Computed values

With r²SCAN with HSE06 band edges + a polaron self-interaction correction, we obtain for Li on In's site in ZnInGaO4 (R3m) (in the growth that favours it most, with chemical potentials relative to the elements of -2.91 eV for Li and -2.98 eV for In) (remark: not checked against measurements) a charge-state -1 formation energy (E_F at the VB maximum) of 5.12 eV.